{"compound": "protonolysis reaction ReCl₅(g) + N₂H₄(g) → Re(NH₂NH)Cl₄(g) + HCl(g)", "method": "transition-state theory with Eckart tunneling on r2SCAN-D4//ωB97X-D3(BJ)", "remark": "the same calculation in ωB97M-V missed its lab check on rates; overstated, as the saddle lies below the reactants; strong spin-orbit coupling is left out", "log₁₀ of the rate coefficient in cm³ molecule⁻¹ s⁻¹ at 100 °C in the high-pressure limit": -9.4, "log₁₀ of the rate coefficient in cm³ molecule⁻¹ s⁻¹ at 200 °C in the high-pressure limit": -9.4, "log₁₀ of the rate coefficient in cm³ molecule⁻¹ s⁻¹ at 300 °C in the high-pressure limit": -9.9, "log₁₀ of the rate coefficient in cm³ molecule⁻¹ s⁻¹ at 400 °C in the high-pressure limit": -10.4}
{"compound": "vapor-phase SiF₂ insertion into a bond of GeH₄ producing GeH₃SiHF₂", "method": "transition-state theory with Eckart tunneling on PW6B95-D3(BJ)//ωB97X-D3(BJ)", "remark": "the same calculation in ωB97M-V missed its lab check on rates; may be far slower at low pressure", "log₁₀ of the rate coefficient in cm³ molecule⁻¹ s⁻¹ at 100 °C in the high-pressure limit": -30.0, "log₁₀ of the rate coefficient in cm³ molecule⁻¹ s⁻¹ at 200 °C in the high-pressure limit": -26.3, "log₁₀ of the rate coefficient in cm³ molecule⁻¹ s⁻¹ at 300 °C in the high-pressure limit": -23.9, "log₁₀ of the rate coefficient in cm³ molecule⁻¹ s⁻¹ at 400 °C in the high-pressure limit": -22.1}
{"compound": "gas-phase ligand-exchange reaction WH₂(O)F₂ + SiH₄ → WH₃(O)F + SiH₃F", "method": "transition-state theory with Eckart tunneling on PBE0-D3(BJ)//ωB97X-D3(BJ) (ωB97X-V for some structures)", "remark": "not checked against measurements", "log₁₀ of the rate coefficient in cm³ molecule⁻¹ s⁻¹ at 100 °C in the high-pressure limit": -18.6, "log₁₀ of the rate coefficient in cm³ molecule⁻¹ s⁻¹ at 200 °C in the high-pressure limit": -17.5, "log₁₀ of the rate coefficient in cm³ molecule⁻¹ s⁻¹ at 300 °C in the high-pressure limit": -16.8, "log₁₀ of the rate coefficient in cm³ molecule⁻¹ s⁻¹ at 400 °C in the high-pressure limit": -16.2}
{"compound": "RuCl₂(CO)₂ + CH₄ → RuH(CH₃)Cl₂(CO)₂ (gas phase, oxidative addition)", "method": "transition-state theory with Eckart tunneling on r2SCAN-D4//ωB97X-D3(BJ)", "remark": "the same calculation in ωB97M-V missed its lab check on rates; a lower saddle may exist; may be far slower at low pressure", "log₁₀ of the rate coefficient in cm³ molecule⁻¹ s⁻¹ at 100 °C in the high-pressure limit": -30.4, "log₁₀ of the rate coefficient in cm³ molecule⁻¹ s⁻¹ at 200 °C in the high-pressure limit": -26.7, "log₁₀ of the rate coefficient in cm³ molecule⁻¹ s⁻¹ at 300 °C in the high-pressure limit": -24.2, "log₁₀ of the rate coefficient in cm³ molecule⁻¹ s⁻¹ at 400 °C in the high-pressure limit": -22.5}
{"compound": "protonolysis reaction Ti(CH₃)Cl₃(g) + N₂H₄(g) → Ti(NH₂NH)Cl₃(g) + CH₄(g)", "method": "transition-state theory with Eckart tunneling on PBE0-D3(BJ)//ωB97X-D3(BJ)", "remark": "the same calculation in ωB97M-V missed its lab check on rates", "log₁₀ of the rate coefficient in cm³ molecule⁻¹ s⁻¹ at 100 °C in the high-pressure limit": -16.9, "log₁₀ of the rate coefficient in cm³ molecule⁻¹ s⁻¹ at 200 °C in the high-pressure limit": -16.5, "log₁₀ of the rate coefficient in cm³ molecule⁻¹ s⁻¹ at 300 °C in the high-pressure limit": -16.2, "log₁₀ of the rate coefficient in cm³ molecule⁻¹ s⁻¹ at 400 °C in the high-pressure limit": -16.0}
{"compound": "gas-phase oxidative addition MoHCp(CO)2 + H2 → MoH3Cp(CO)2", "method": "transition-state theory with Eckart tunneling on ωB97M-V//ωB97X-D3(BJ)", "remark": "this method missed its lab check on rates; in ωB97M-V at 300 °C it's limited by collisions, so only an upper bound; overstated, as the saddle lies below the reactants; may be far slower at low pressure", "log₁₀ of the rate coefficient in cm³ molecule⁻¹ s⁻¹ at 100 °C in the high-pressure limit": -8.8, "log₁₀ of the rate coefficient in cm³ molecule⁻¹ s⁻¹ at 200 °C in the high-pressure limit": -8.8, "log₁₀ of the rate coefficient in cm³ molecule⁻¹ s⁻¹ at 300 °C in the high-pressure limit": -8.7, "log₁₀ of the rate coefficient in cm³ molecule⁻¹ s⁻¹ at 400 °C in the high-pressure limit": -8.7}
{"compound": "the gas-phase ligand exchange NbF5 + SiCl(CH3)3 → NbClF4 + SiF(CH3)3", "method": "transition-state theory with Eckart tunneling on ωB97M-V//ωB97X-D3(BJ)", "remark": "not checked against measurements", "log₁₀ of the rate coefficient in cm³ molecule⁻¹ s⁻¹ at 100 °C in the high-pressure limit": -20.2, "log₁₀ of the rate coefficient in cm³ molecule⁻¹ s⁻¹ at 200 °C in the high-pressure limit": -19.0, "log₁₀ of the rate coefficient in cm³ molecule⁻¹ s⁻¹ at 300 °C in the high-pressure limit": -18.3, "log₁₀ of the rate coefficient in cm³ molecule⁻¹ s⁻¹ at 400 °C in the high-pressure limit": -17.7}
{"compound": "RhH(PF₃)₃ + HCl → RhH₂Cl(PF₃)₃ (gas phase, oxidative addition)", "method": "transition-state theory with Eckart tunneling on ωB97M-V//ωB97X-D3(BJ)", "remark": "this method missed its lab check on rates; may be far slower at low pressure", "log₁₀ of the rate coefficient in cm³ molecule⁻¹ s⁻¹ at 100 °C in the high-pressure limit": -16.6, "log₁₀ of the rate coefficient in cm³ molecule⁻¹ s⁻¹ at 200 °C in the high-pressure limit": -15.9, "log₁₀ of the rate coefficient in cm³ molecule⁻¹ s⁻¹ at 300 °C in the high-pressure limit": -15.5, "log₁₀ of the rate coefficient in cm³ molecule⁻¹ s⁻¹ at 400 °C in the high-pressure limit": -15.2}
{"compound": "gas-phase abstraction Al(CH3CH(CH3)O)(CH3)2 + H → Al(CH3CH(CH3)O)(CH2)(CH3) + H2", "method": "transition-state theory with Eckart tunneling on ωB97M-V//ωB97X-D3(BJ)", "log₁₀ of the rate coefficient in cm³ molecule⁻¹ s⁻¹ at 100 °C in the high-pressure limit": -15.3, "log₁₀ of the rate coefficient in cm³ molecule⁻¹ s⁻¹ at 200 °C in the high-pressure limit": -14.5, "log₁₀ of the rate coefficient in cm³ molecule⁻¹ s⁻¹ at 300 °C in the high-pressure limit": -13.9, "log₁₀ of the rate coefficient in cm³ molecule⁻¹ s⁻¹ at 400 °C in the high-pressure limit": -13.4}
{"compound": "the gas-phase protolysis Mo((CH3)3CN)2(N(CH3)2)2 + CH3CH(CH3)OH → Mo(CH3CH(CH3)O)((CH3)3CN)2(N(CH3)2) + HN(CH3)2", "method": "transition-state theory with Eckart tunneling on ωB97M-V//ωB97X-D3(BJ)", "remark": "this method missed its lab check on rates", "log₁₀ of the rate coefficient in cm³ molecule⁻¹ s⁻¹ at 100 °C in the high-pressure limit": -18.2, "log₁₀ of the rate coefficient in cm³ molecule⁻¹ s⁻¹ at 200 °C in the high-pressure limit": -18.0, "log₁₀ of the rate coefficient in cm³ molecule⁻¹ s⁻¹ at 300 °C in the high-pressure limit": -17.9, "log₁₀ of the rate coefficient in cm³ molecule⁻¹ s⁻¹ at 400 °C in the high-pressure limit": -17.8}
{"compound": "gas-phase protolysis Hf(N(CH3)2)4 + (CH3)2NNH2 → Hf(CH3N(CH3)NH)(N(CH3)2)3 + HN(CH3)2", "method": "transition-state theory with Eckart tunneling on PBE0-D3(BJ)//ωB97X-D3(BJ)", "remark": "the same calculation in ωB97M-V missed its lab check on rates; overstated, as the saddle lies below the reactants", "log₁₀ of the rate coefficient in cm³ molecule⁻¹ s⁻¹ at 100 °C in the high-pressure limit": -14.5, "log₁₀ of the rate coefficient in cm³ molecule⁻¹ s⁻¹ at 200 °C in the high-pressure limit": -14.9, "log₁₀ of the rate coefficient in cm³ molecule⁻¹ s⁻¹ at 300 °C in the high-pressure limit": -15.1, "log₁₀ of the rate coefficient in cm³ molecule⁻¹ s⁻¹ at 400 °C in the high-pressure limit": -15.2}
{"compound": "the gas-phase ligand exchange HfH3F + SiH4 → HfH4 + SiH3F", "method": "transition-state theory with Eckart tunneling on PBE0-D3(BJ)//ωB97X-D3(BJ)", "remark": "not checked against measurements", "log₁₀ of the rate coefficient in cm³ molecule⁻¹ s⁻¹ at 100 °C in the high-pressure limit": -28.1, "log₁₀ of the rate coefficient in cm³ molecule⁻¹ s⁻¹ at 200 °C in the high-pressure limit": -24.3, "log₁₀ of the rate coefficient in cm³ molecule⁻¹ s⁻¹ at 300 °C in the high-pressure limit": -21.9, "log₁₀ of the rate coefficient in cm³ molecule⁻¹ s⁻¹ at 400 °C in the high-pressure limit": -20.3}
{"compound": "gas-phase ligand exchange TiCpCl3 + Al(CH3)3 → Ti(CH3)Cl3 + Al(CH3)2Cp", "method": "transition-state theory with Eckart tunneling on PBE0-D3(BJ)//ωB97X-D3(BJ)", "remark": "not checked against measurements; a lower saddle may exist", "log₁₀ of the rate coefficient in cm³ molecule⁻¹ s⁻¹ at 100 °C in the high-pressure limit": -37.5, "log₁₀ of the rate coefficient in cm³ molecule⁻¹ s⁻¹ at 200 °C in the high-pressure limit": -33.1, "log₁₀ of the rate coefficient in cm³ molecule⁻¹ s⁻¹ at 300 °C in the high-pressure limit": -30.2, "log₁₀ of the rate coefficient in cm³ molecule⁻¹ s⁻¹ at 400 °C in the high-pressure limit": -28.1}
{"compound": "protonolysis reaction In(CH₃O)(CH₃)₂(g) + CH₃OH(g) → In(CH₃O)₂(CH₃)(g) + CH₄(g)", "method": "transition-state theory with Eckart tunneling on ωB97M-V//ωB97X-D3(BJ)", "remark": "this method missed its lab check on rates", "log₁₀ of the rate coefficient in cm³ molecule⁻¹ s⁻¹ at 100 °C in the high-pressure limit": -21.9, "log₁₀ of the rate coefficient in cm³ molecule⁻¹ s⁻¹ at 200 °C in the high-pressure limit": -20.4, "log₁₀ of the rate coefficient in cm³ molecule⁻¹ s⁻¹ at 300 °C in the high-pressure limit": -19.4, "log₁₀ of the rate coefficient in cm³ molecule⁻¹ s⁻¹ at 400 °C in the high-pressure limit": -18.6}
{"compound": "gas-phase reaction CoCp2 + C6H5OH → Co(OC6H5)Cp + CpH", "system": "second reactant: a molecular model of a phenolic hydroxyl; surface modeled: an oxidised carbon mask, or a resist", "method": "transition-state theory with Eckart tunneling on r2SCAN-D4//ωB97X-D3(BJ)", "remark": "not checked against measurements; needs a change of spin, so may be far slower; another path, which needs no crossing of spins, may set the rate", "log10 k at 100 °C (quartet path, high-pressure limit, k in cm³ molecule⁻¹ s⁻¹)": -25.8, "log10 k at 200 °C (quartet path, high-pressure limit, k in cm³ molecule⁻¹ s⁻¹)": -23.4, "log10 k at 300 °C (quartet path, high-pressure limit, k in cm³ molecule⁻¹ s⁻¹)": -21.8, "log10 k at 400 °C (quartet path, high-pressure limit, k in cm³ molecule⁻¹ s⁻¹)": -20.7}
{"compound": "formation of TiF₃ and GeH₃F from TiF₄ and GeH₃ via gas-phase abstraction", "method": "transition-state theory with Eckart tunneling on ωB97M-V//ωB97X-D3(BJ)", "remark": "not checked against measurements", "log₁₀ of the rate coefficient in cm³ molecule⁻¹ s⁻¹ at 100 °C in the high-pressure limit": -18.8, "log₁₀ of the rate coefficient in cm³ molecule⁻¹ s⁻¹ at 200 °C in the high-pressure limit": -17.6, "log₁₀ of the rate coefficient in cm³ molecule⁻¹ s⁻¹ at 300 °C in the high-pressure limit": -16.7, "log₁₀ of the rate coefficient in cm³ molecule⁻¹ s⁻¹ at 400 °C in the high-pressure limit": -16.0}
{"compound": "protonolysis reaction Sn(CH₃)₂(OH)₂(g) + H₂O(g) → Sn(CH₃)(OH)₃(g) + CH₄(g)", "method": "transition-state theory with Eckart tunneling on r2SCAN-D4//ωB97X-D3(BJ)", "remark": "the same calculation in ωB97M-V missed its lab check on rates", "log₁₀ of the rate coefficient in cm³ molecule⁻¹ s⁻¹ at 100 °C in the high-pressure limit": -28.3, "log₁₀ of the rate coefficient in cm³ molecule⁻¹ s⁻¹ at 200 °C in the high-pressure limit": -25.4, "log₁₀ of the rate coefficient in cm³ molecule⁻¹ s⁻¹ at 300 °C in the high-pressure limit": -23.4, "log₁₀ of the rate coefficient in cm³ molecule⁻¹ s⁻¹ at 400 °C in the high-pressure limit": -22.0}
{"compound": "the gas-phase protolysis WH(CH3)5 + H2 → WH2(CH3)4 + CH4", "method": "transition-state theory with Eckart tunneling on PBE0-D3(BJ)//ωB97X-D3(BJ)", "remark": "the same calculation in ωB97M-V missed its lab check on rates", "log₁₀ of the rate coefficient in cm³ molecule⁻¹ s⁻¹ at 100 °C in the high-pressure limit": -16.3, "log₁₀ of the rate coefficient in cm³ molecule⁻¹ s⁻¹ at 200 °C in the high-pressure limit": -15.6, "log₁₀ of the rate coefficient in cm³ molecule⁻¹ s⁻¹ at 300 °C in the high-pressure limit": -15.0, "log₁₀ of the rate coefficient in cm³ molecule⁻¹ s⁻¹ at 400 °C in the high-pressure limit": -14.7}
{"compound": "the gas-phase ligand exchange RhCl(CO)2 + GeH4 → RhH(CO)2 + GeH3Cl", "method": "transition-state theory with Eckart tunneling on r2SCAN-D4//ωB97X-D3(BJ)", "remark": "not checked against measurements; overstated, as the saddle lies below the reactants", "log₁₀ of the rate coefficient in cm³ molecule⁻¹ s⁻¹ at 100 °C in the high-pressure limit": -12.7, "log₁₀ of the rate coefficient in cm³ molecule⁻¹ s⁻¹ at 200 °C in the high-pressure limit": -11.7, "log₁₀ of the rate coefficient in cm³ molecule⁻¹ s⁻¹ at 300 °C in the high-pressure limit": -11.3, "log₁₀ of the rate coefficient in cm³ molecule⁻¹ s⁻¹ at 400 °C in the high-pressure limit": -11.3}
{"compound": "gas-phase abstraction Co(EtCp)2 + OH → Co(cyclo[C(CHCH3)CHCHCHCH])(EtCp) + H2O", "method": "transition-state theory with Eckart tunneling on r2SCAN-D4//ωB97X-D3(BJ)", "remark": "not checked against measurements; overstated, as the saddle lies below the reactants", "log₁₀ of the rate coefficient in cm³ molecule⁻¹ s⁻¹ at 100 °C in the high-pressure limit": -9.3, "log₁₀ of the rate coefficient in cm³ molecule⁻¹ s⁻¹ at 200 °C in the high-pressure limit": -9.2, "log₁₀ of the rate coefficient in cm³ molecule⁻¹ s⁻¹ at 300 °C in the high-pressure limit": -9.2, "log₁₀ of the rate coefficient in cm³ molecule⁻¹ s⁻¹ at 400 °C in the high-pressure limit": -9.1}
{"compound": "Rh(hfac)(CO)₂(g) + HCOOH(g) → Rh(HCOO)(CO)₂(g) + Hhfac(g)", "system": "Hhfac: hexafluoroacetylacetone (enol), hfac: hexafluoroacetylacetonate", "method": "transition-state theory with Eckart tunneling on PW6B95-D3(BJ)//ωB97X-D3(BJ)", "remark": "the same calculation in ωB97M-V missed its lab check on rates; part of the path wasn't followed, so the barrier may be higher", "log₁₀ of the rate coefficient in cm³ molecule⁻¹ s⁻¹ at 100 °C in the high-pressure limit": -17.4, "log₁₀ of the rate coefficient in cm³ molecule⁻¹ s⁻¹ at 200 °C in the high-pressure limit": -16.7, "log₁₀ of the rate coefficient in cm³ molecule⁻¹ s⁻¹ at 300 °C in the high-pressure limit": -16.1, "log₁₀ of the rate coefficient in cm³ molecule⁻¹ s⁻¹ at 400 °C in the high-pressure limit": -15.8}
{"compound": "gas-phase abstraction reaction between Co(acac)2 and CH₃ producing Co(CH₃C(O)CHC(CH₂)O)(acac) plus CH₄", "system": "acac: acetylacetonate", "method": "transition-state theory with Eckart tunneling on r2SCAN-D4//ωB97X-D3(BJ)", "remark": "not checked against measurements", "log₁₀ of the rate coefficient in cm³ molecule⁻¹ s⁻¹ at 100 °C in the high-pressure limit": -15.1, "log₁₀ of the rate coefficient in cm³ molecule⁻¹ s⁻¹ at 200 °C in the high-pressure limit": -14.6, "log₁₀ of the rate coefficient in cm³ molecule⁻¹ s⁻¹ at 300 °C in the high-pressure limit": -14.3, "log₁₀ of the rate coefficient in cm³ molecule⁻¹ s⁻¹ at 400 °C in the high-pressure limit": -14.0}
{"compound": "gas-phase protolysis YCp3 + N2H4 → Y(NH2NH)Cp2 + CpH", "method": "transition-state theory with Eckart tunneling on ωB97M-V//ωB97X-D3(BJ)", "remark": "this method missed its lab check on rates", "log₁₀ of the rate coefficient in cm³ molecule⁻¹ s⁻¹ at 100 °C in the high-pressure limit": -21.7, "log₁₀ of the rate coefficient in cm³ molecule⁻¹ s⁻¹ at 200 °C in the high-pressure limit": -20.1, "log₁₀ of the rate coefficient in cm³ molecule⁻¹ s⁻¹ at 300 °C in the high-pressure limit": -19.0, "log₁₀ of the rate coefficient in cm³ molecule⁻¹ s⁻¹ at 400 °C in the high-pressure limit": -18.2}
{"compound": "the gas-phase ligand exchange Ru(Me-amd)2(CO)2 + SiH(CH3)3 → RuH(Me-amd)(CO)2 + Si(CH3)3(N(C(CH3)(NCH3))(CH3))", "system": "Me-amd: N,N'-dimethylacetamidinate", "method": "transition-state theory with Eckart tunneling on PW6B95-D3(BJ)//ωB97X-D3(BJ)", "remark": "not checked against measurements; part of the path wasn't followed, so the barrier may be higher", "log₁₀ of the rate coefficient in cm³ molecule⁻¹ s⁻¹ at 100 °C in the high-pressure limit": -30.7, "log₁₀ of the rate coefficient in cm³ molecule⁻¹ s⁻¹ at 200 °C in the high-pressure limit": -27.9, "log₁₀ of the rate coefficient in cm³ molecule⁻¹ s⁻¹ at 300 °C in the high-pressure limit": -26.0, "log₁₀ of the rate coefficient in cm³ molecule⁻¹ s⁻¹ at 400 °C in the high-pressure limit": -24.6}
{"compound": "ReF₆ + HN(CH₃)₂ → Re(N(CH₃)₂)F₅ + HF (protonolysis, gas phase)", "method": "transition-state theory with Eckart tunneling on PBE0-D3(BJ)//ωB97X-D3(BJ)", "remark": "the same calculation in ωB97M-V missed its lab check on rates; strong spin-orbit coupling is left out", "log₁₀ of the rate coefficient in cm³ molecule⁻¹ s⁻¹ at 100 °C in the high-pressure limit": -19.5, "log₁₀ of the rate coefficient in cm³ molecule⁻¹ s⁻¹ at 200 °C in the high-pressure limit": -18.6, "log₁₀ of the rate coefficient in cm³ molecule⁻¹ s⁻¹ at 300 °C in the high-pressure limit": -17.9, "log₁₀ of the rate coefficient in cm³ molecule⁻¹ s⁻¹ at 400 °C in the high-pressure limit": -17.5}
{"compound": "InCp + PH₃ → In(PH₂) + CpH (gas phase)", "method": "transition-state theory with Eckart tunneling on CCSD(T)//ωB97X-D3(BJ)", "remark": "the same calculation in ωB97M-V missed its lab check on rates; its basis overbinds saddles with such heavy atoms, so the barrier is probably too low", "log₁₀ of the rate coefficient in cm³ molecule⁻¹ s⁻¹ at 100 °C in the high-pressure limit": -32.9, "log₁₀ of the rate coefficient in cm³ molecule⁻¹ s⁻¹ at 200 °C in the high-pressure limit": -28.8, "log₁₀ of the rate coefficient in cm³ molecule⁻¹ s⁻¹ at 300 °C in the high-pressure limit": -26.0, "log₁₀ of the rate coefficient in cm³ molecule⁻¹ s⁻¹ at 400 °C in the high-pressure limit": -23.9}
{"compound": "gas-phase ligand-exchange reaction AlH₂Cl + SiH₄ → AlH₃ + SiH₃Cl", "method": "transition-state theory with Eckart tunneling on PW6B95-D3(BJ)//ωB97X-D3(BJ)", "remark": "not checked against measurements", "log₁₀ of the rate coefficient in cm³ molecule⁻¹ s⁻¹ at 100 °C in the high-pressure limit": -22.8, "log₁₀ of the rate coefficient in cm³ molecule⁻¹ s⁻¹ at 200 °C in the high-pressure limit": -20.6, "log₁₀ of the rate coefficient in cm³ molecule⁻¹ s⁻¹ at 300 °C in the high-pressure limit": -19.2, "log₁₀ of the rate coefficient in cm³ molecule⁻¹ s⁻¹ at 400 °C in the high-pressure limit": -18.1}
{"compound": "the gas-phase abstraction HfF4 + GeH3 → HfF3 + GeH3F", "method": "transition-state theory with Eckart tunneling on r2SCAN-D4//ωB97X-D3(BJ)", "remark": "not checked against measurements; strong spin-orbit coupling is left out", "log₁₀ of the rate coefficient in cm³ molecule⁻¹ s⁻¹ at 100 °C in the high-pressure limit": -27.8, "log₁₀ of the rate coefficient in cm³ molecule⁻¹ s⁻¹ at 200 °C in the high-pressure limit": -23.8, "log₁₀ of the rate coefficient in cm³ molecule⁻¹ s⁻¹ at 300 °C in the high-pressure limit": -21.4, "log₁₀ of the rate coefficient in cm³ molecule⁻¹ s⁻¹ at 400 °C in the high-pressure limit": -19.9}
{"compound": "the gas-phase protolysis Ru(MeCp)2 + HCl → Ru(MeCp)Cl + MeCpH", "system": "MeCpH: 1-methylcyclopentadiene", "method": "transition-state theory with Eckart tunneling on r2SCAN-D4//ωB97X-D3(BJ)", "remark": "the same calculation in ωB97M-V missed its lab check on rates", "log₁₀ of the rate coefficient in cm³ molecule⁻¹ s⁻¹ at 100 °C in the high-pressure limit": -31.0, "log₁₀ of the rate coefficient in cm³ molecule⁻¹ s⁻¹ at 200 °C in the high-pressure limit": -26.3, "log₁₀ of the rate coefficient in cm³ molecule⁻¹ s⁻¹ at 300 °C in the high-pressure limit": -23.9, "log₁₀ of the rate coefficient in cm³ molecule⁻¹ s⁻¹ at 400 °C in the high-pressure limit": -22.2}
{"compound": "protonolysis reaction WBr₅(g) + HI(g) → WBr₄I(g) + HBr(g)", "method": "transition-state theory with Eckart tunneling on ωB97M-V//ωB97X-D3(BJ)", "remark": "this method missed its lab check on rates; strong spin-orbit coupling is left out", "log₁₀ of the rate coefficient in cm³ molecule⁻¹ s⁻¹ at 100 °C in the high-pressure limit": -17.6, "log₁₀ of the rate coefficient in cm³ molecule⁻¹ s⁻¹ at 200 °C in the high-pressure limit": -16.8, "log₁₀ of the rate coefficient in cm³ molecule⁻¹ s⁻¹ at 300 °C in the high-pressure limit": -16.3, "log₁₀ of the rate coefficient in cm³ molecule⁻¹ s⁻¹ at 400 °C in the high-pressure limit": -15.9}
{"compound": "the gas-phase abstraction RuCl4 + CH3 → RuCl3 + CH3Cl", "method": "transition-state theory with Eckart tunneling on ωB97M-V//ωB97X-D3(BJ)", "remark": "not checked against measurements; a ground state's spin is unsure; needs a change of spin, so may be far slower; another path, which needs no crossing of spins, may set the rate; overstated, as the saddle lies below the reactants", "log10 k at 100 °C (quartet path, high-pressure limit, k in cm³ molecule⁻¹ s⁻¹)": -9.2, "log10 k at 200 °C (quartet path, high-pressure limit, k in cm³ molecule⁻¹ s⁻¹)": -9.3, "log10 k at 300 °C (quartet path, high-pressure limit, k in cm³ molecule⁻¹ s⁻¹)": -9.5, "log10 k at 400 °C (quartet path, high-pressure limit, k in cm³ molecule⁻¹ s⁻¹)": -9.7}
{"compound": "protonolysis reaction Nb(NH₂)Cl₄(g) + NH₃(g) → Nb(NH₂)₂Cl₃(g) + HCl(g)", "method": "transition-state theory with Eckart tunneling on r2SCAN-D4//ωB97X-D3(BJ)", "remark": "the same calculation in ωB97M-V missed its lab check on rates; a lower saddle may exist", "log₁₀ of the rate coefficient in cm³ molecule⁻¹ s⁻¹ at 100 °C in the high-pressure limit": -20.4, "log₁₀ of the rate coefficient in cm³ molecule⁻¹ s⁻¹ at 200 °C in the high-pressure limit": -18.9, "log₁₀ of the rate coefficient in cm³ molecule⁻¹ s⁻¹ at 300 °C in the high-pressure limit": -17.8, "log₁₀ of the rate coefficient in cm³ molecule⁻¹ s⁻¹ at 400 °C in the high-pressure limit": -17.1}